- L12 Pt3Al, (311) slab, 5.8 Å film: HISS (remark: doubtful: the cells may differ in a second way, such as a distortion that only some of them made, so their differences needn't come from the stated change) electron work function 5.21 eV
- W2MoVO8, (010) thin film, about 10 Å thick (on the ordered crystal's own axes): DFT-HSE06 (remark: doubtful: this k-mesh is coarse for a metal) electron work function 5.27 eV
- ScRh6Ga5 in C2/m: DFT-r2SCAN length of lattice vector a 4.284 Å, unit-cell parameter b 12.83 Å, lattice constant c 6.082 Å
- Rb2AuCuTe2, (100) film, about 8 Å thick (on the ordered crystal's own axes): TASK ionization potential 3.32 eV
- WPt5 in Cmmm, No. 65, (100) slab, 5.8 Å film: HISS theoretical band gap 0.00 eV
- NiBiO4 in I41md, No. 109, (110) slab, 4.7 Å film: DFT-HSE06 highest spin magnetic moment among all atomic sites 0.946 μB
- HfNbWC3 in P3m1, No. 156, (11-20) slab, 6.3 Å film: DFT-r2SCAN theoretical band gap 0.00 eV
- Te4BiAs3Cl4 in Cm: rev-vdW-DF2 harmonic average of the effective mass of holes over crystal directions 0.793 m_0
- CuAlSTe in Cc, No. 9, (010) slab, 15.9 Å film: HSE03 theoretical band gap 1.95 eV
- Ta2IrGa3 in P63/mmc, No. 194: DFT-HSE06 (remark: doubtful: the average over energy may be far from the value at the Fermi level itself, and can even change the other way) average DOS within approximately ±0.4 eV of the Fermi level 0.401 states/eV per atom
- AuCu5 in Cmmm, No. 65, (100) slab, 11.0 Å film: DFT (LDA) average DOS within approximately ±0.2 eV of the Fermi level 0.297 states/eV per atom
- SrRhCoSn2 in P4/nmm, No. 129: HISS average DOS within approximately ±0.4 eV of the Fermi level 0.446 states/eV per atom
- TaPt2SSe5 in Cm, No. 8, neutral Pt-site vacancy (next to 1 S and 5 Se), 36-atom cell: DFT (LDA) average DOS within approximately ±0.4 eV of the Fermi level 0.325 states/eV per atom
- MoSn2 in I4/mcm, No. 140, neutral H interstitial, 24-atom cell: HSE12 average DOS within approximately ±0.4 eV of the Fermi level 0.232 states/eV per atom
- ZrW2 in P63/mmc, No. 194: DFT-r2SCAN formation energy from the elements -0.11 eV per atom
- HfTi2SiO8 in Cmm2, No. 35, Bi dopant on a Ti site (site 2 of 2), 1 in 4: SCAN+rVV10 (remark: doubtful) total magnetic moment per cell 0.500 μB, highest spin magnetic moment among all atomic sites 0.118 μB
- RuPt8 in I4/mmm, No. 139: PET-OMAD-S (machine-learned potential) lowest optical phonon frequency at Γ (imaginary shown as negative) 99.30 1/cm
- Cs4Pb2Cl4IBr3 in Amm2, No. 38: PET-MAD-S 1.6 (machine-learned potential) maximum phonon frequency at Γ (simulation cell) 266.7 1/cm, excess enthalpy over a mechanical mixture of I4/mmm Cs2PbCl2Br2 and I4/mmm Cs2PbCl2I2 1.555 meV/atom
- Sc6Sb5Se in C2/m, No. 12, (010) slab, 18.3 Å film: PET-OMAD-S (machine-learned potential) surface energy 1.13 J m⁻²
- Mo4S5Te3 in Pm, No. 6, Se dopant on a Te site (site 1 of 3), 1 in 6: r2SCAN+D3(BJ) length of lattice vector a 5.665 Å, unit-cell parameter b 3.287 Å, lattice constant c 13.28 Å, average bond length at the dopant site (3 nearest neighbors) 2.525 Å, lattice volume change on a per-atom basis -1.550 %
- CaTa3O8 in Cm, No. 8: DFT-r2SCAN mass per unit volume 6.838 g cm⁻³, average nearest-neighbor distance ⟨dNN⟩ 1.948 Å, length of lattice vector a 13.20 Å, unit-cell parameter b 3.912 Å, lattice constant c 6.928 Å, angle β between the conventional lattice vectors a and c 105.2 degrees
- delafossite ScCuO2 in R-3m, (11-20) surface, 4.8 Å film: HISS electron affinity χ 1.43 eV
- BaCuBiTe3 in P21/m, (010) surface, 4.4 Å film: DFT-PBEsol ionization potential 4.43 eV
- CsRbCuAuCl6 in I-4m2, No. 119: PBEsol+D3(BJ) average volume per atom 24.7 Å³ per atom